Simulation summary

tetragonal YTi₂Ru₃ (P4/mmm, tetragonal), (110) facet, 6.6-Å-thick slab by MACE-MPA-0 (machine-learned potential) -> surface energy 1.83 J/m²
tetragonal LaYAgCu (P4mm, tetragonal), (110) facet, 10.0-Å-thick slab by PBEsol -> surface energy 0.95 J/m²